Computed values

When SrTiO3 (space group P63/mmc) (+3.6% biaxial strain in the (0001) plane) is calculated with DFT (PBE), the harmonic mean of the directional hole effective masses is 1.518 mₑ.

We ran DFT-LDA on trigonal magnesium zinc oxide Mg2ZnO3 (space group P-3m1) (+3% biaxial strain in the (0001) plane) (remark: doubtful) and found that its harmonic mean of the directional hole effective masses is 1.120 mₑ.

When orthorhombic hafnium tin oxide HfSn3O8 (space group Pmmm) (at 6 GPa) is calculated with DFT (PBE) (remark: doubtful), the harmonic mean of the directional hole effective masses is 1.776 mₑ.

We ran r²SCAN+D4 on rhombohedral magnesium aluminum oxide Mg3Al2O6 (space group R3m) (remark: doubtful) and found that its harmonic mean of the directional hole effective masses is 2.841 mₑ.

When HfZrS2Se2 (space group P3m1) is calculated with DFT-LDA (remark: doubtful: the gap is so narrow that the bands may be inverted), the harmonic mean of the directional hole effective masses is 0.451 mₑ.

We ran DFT-LDA on rhombohedral Cs4HfGeCl12 (space group R-3m) (remark: doubtful) and found that its harmonic mean of the directional hole effective masses is 2.156 mₑ.

We ran DFT (PBEsol) on tetragonal calcium magnesium bismuth fluoride CaMgBiF (space group P4/nmm) and found that its harmonic mean of the directional hole effective masses is 0.367 mₑ, its arithmetic mean of the Voigt and Reuss shear moduli is 22.32 GPa, its isotropic Young's modulus in the Voigt–Reuss–Hill (VRH) scheme is 57.56 GPa, its C11 is 85.45 GPa and its C12 is 24.78 GPa.

When monoclinic ordered GeS0.5Se0.5 (space group P21/m) (-2.4% uniaxial strain along [100]) is calculated with rev-vdW-DF2, the harmonic mean of the directional hole effective masses is 0.497 mₑ, the strain energy per atom is 1.021 meV atom⁻¹ and the σ (uniaxial, tension positive) is -0.570 GPa.